formula; case; functional; remark; C_Q(¹⁷O) [MHz]; EFG asymmetry parameter η
amorphous phase of InGaZnO₄ (270 K/ps quench); O atom (bonded to 2 In and 1 Ga at 1.88 to 2.24 Å), sample 1, generated by quenching, no defect introduced; DFT (r2SCAN); "such values missed their lab check; a learned potential made the glass; the sign means little, as η is near 1"; -2.82; 0.98